Calculated properties

ScSeS in No. 12
functional: r2SCAN
mass density: 4.01 g/cm³
decomposition energy ΔE_d (compound minus competing phases): 128 meV per atom
cohesive energy E_c: 4.81 eV atom⁻¹